First-principles data

Ta4RhCo (P4/mcc, no. 124)
functional: r2SCAN
density of states within about 0.4 eV of the Fermi energy: 0.804 states/eV per atom